Calculated properties

cubic LiZrCoGe (space group F$\bar{4}$3m), neutral antisite Ge on the Li sublattice, 32-atom supercell, referenced to the pure elements / r2SCAN / E$_{form}$: 3.1 eV
tetragonal CsRbTe (space group P4/nmm), neutral antisite Rb on the Cs sublattice, 24-atom supercell, referenced to the pure elements / PBEsol / E$_{form}$: 0.1 eV
trigonal Hf$_2$TiSnS$_8$ (space group P3m1), neutral H in an interstitial position, 36-atom supercell, referenced to the pure elements / rVV10 / E$_{form}$: 0.6 eV
cubic Y$_2$IrNi (space group Fm$\bar{3}$m), neutral vacancy on the Ir sublattice, 32-atom supercell, referenced to the pure elements / PBEsol / E$_{form}$: 1.7 eV
orthorhombic Ni$_3$CuAl$_4$ (space group Pmmm), neutral antisite Ni on the Cu sublattice, 32-atom supercell, referenced to the pure elements / HSE06 (remark: doubtful: it includes the strain energy of another functional's geometry) / E$_{form}$: -1.0 eV
triclinic InGaTe$_3$ (space group P1), neutral vacancy on the In sublattice, 30-atom supercell, referenced to the pure elements / PET-MAD-S 1.6+D3(BJ) (machine-learned potential) / E$_{form}$: 2.0 eV
tetragonal Ca$_5$AuZn$_4$ (space group P4/mmm), neutral vacancy on the Ca sublattice (site 2 of 3), 40-atom supercell, referenced to the pure elements / r²SCAN+SOC (remark: doubtful: it includes the strain energy of another functional's geometry) / E$_{form}$: 1.6 eV
triclinic InSb$_3$S$_2$Te$_4$ (space group P1), neutral vacancy on the Sb sublattice (site 2 of 3), 30-atom supercell, referenced to the pure elements / PET-MAD-S 1.6+D3(BJ) (machine-learned potential) / E$_{form}$: 1.4 eV
monoclinic MgCdZnO$_3$ (space group C2/m), neutral antisite Cd on the Zn sublattice, 36-atom supercell, referenced to the pure elements / AM05 (remark: doubtful: it includes the strain energy of another functional's geometry) / E$_{form}$: 1.1 eV
orthorhombic ordered In$_{0.5}$Ga$_{0.5}$As$_{0.5}$Sb$_{0.5}$ (space group Pmm2), neutral As self-interstitial, 24-atom supercell, referenced to the pure elements / PBEsol / E$_{form}$: 2.1 eV
trigonal BaMgZn$_2$Al$_2$ (space group P$\bar{3}$m1), neutral vacancy on the Mg sublattice, 24-atom supercell, referenced to the pure elements / HSE06 (remark: doubtful: it includes the strain energy of another functional's geometry) / E$_{form}$: 1.1 eV
TaNi6Ga (space group P-6m2), neutral O interstitial, 24-atom cell, from the pure elements / SOGGA (remark: doubtful: it includes the strain energy of another functional's geometry) / E$_{form}$: -0.4 eV
monoclinic Y$_2$Sc$_2$In$_3$N$_7$ (space group C2/m), neutral vacancy on the Sc sublattice, 42-atom supercell, referenced to the pure elements / PBEsol (remark: doubtful) / E$_{form}$: 9.6 eV
AgBrCl, neutral Cl vacancy in a sheet, 36-atom cell, from the pure elements / PBEsol / E$_{form}$: 0.8 eV
trigonal Y$_3$RhGa$_3$Si$_2$ (space group P31m), neutral Y self-interstitial, 27-atom supercell, referenced to the pure elements / HSE06 (remark: doubtful: it includes the strain energy of another functional's geometry) / E$_{form}$: 6.0 eV
tetragonal LaZrGe (space group P4/nmm), neutral antisite Zr on the La sublattice, 24-atom supercell, referenced to the pure elements / PET-MAD-S 1.6 (machine-learned potential) / E$_{form}$: 0.7 eV